Simulation summary

* triclinic C7H8AgN3O4 (P-1, triclinic): r2SCAN+rVV10 electron effective mass m* 4.50 mₑ